Simulation summary

When Sr3CaSb8 (space group Cm) is calculated with HSE, the energy of mixing from SrSb2 and CaSb2 in the P21/m structure is 5.100 meV/atom.